Computed values

(001)-oriented SrTiO3/SrHfO3 perovskite superlattice, 2/2 layers, relaxed at zero stress, Pmc2₁, referred to pseudocubic axes, a ≤ b; PBEsol on r2SCAN+rVV10 geometries (remark: this method missed its lab check); optical relative permittivity parallel to a 4.96; ion-clamped dielectric constant along b 4.96; optical permittivity ε_∞ along c 5.10